Computed values

Task: estimate the r2SCAN+rVV10 result for the band of the torsion of OH bonded to Si (one mode per cell) at the reacting site before the step O-HfCl(OH)2* + H2O → O-Hf(OH)3* + HCl (earlier: HfCl4 binds at O-H and loses Cl as HCl, then H2O replaces the grafted group's Cl with OH, releasing HCl (twice)) on OH-terminated α-cristobalite SiO2(101) with 4.9 single Si-OH groups per nm² (cell area 1.6 nm²) (remark: not checked against measurements).
Answer: infrared intensity (per cell, field normal to the surface) 15 km/mol